Compound; Space group; Method; Remark; Enthalpy of formation [eV atom⁻¹]
ZrNiGe; P63mc; HSE06; doubtful: it includes the strain energy of another functional's geometry; -0.88
barium strontium magnesium silicide Ba₄SrMg₃Si₄; Pm, No. 6; LAK; doubtful: it includes the strain energy of another functional's geometry; -0.33
nickel silver indium antimonide Ni₃Ag₆InSb; Cm, No. 8; BEEF-vdW; doubtful: it includes the strain energy of another functional's geometry; 0.17
thallium mercury tin telluride Tl₂HgSnTe₄; I4̄2m, No. 121; PET-OMAD-S (machine-learned potential); -; -0.21
TaCu; P4/nmm; PET-MAD-S 1.6 (machine-learned potential); -; 0.09
tantalum niobium phosphide TaNbP₂; C2, No. 5; r2SCAN+SOC; doubtful: it includes the strain energy of another functional's geometry; -1.07
L10 TaIr; -; GGA-PBEsol; -; -0.59
intermetallic NbNi₂Zn₃; P4/mmm, No. 123; LDA; doubtful: it includes the strain energy of another functional's geometry; -0.21